Computed values

Q: What does vdW-DF-cx give for Mg3CdB8 (space group P6/mmm) (remark: doubtful: it includes the strain energy of another functional's geometry)?
A: The energy of mixing from MgB2 and CdB2 in the P6/mmm structure is 7.234 meV/atom.

Task: estimate the LDA result for MgCd3B8 (space group P6/mmm) (remark: doubtful: it includes the strain energy of another functional's geometry).
Answer: energy of mixing from MgB2 and CdB2 in the P6/mmm structure 3.694 meV/atom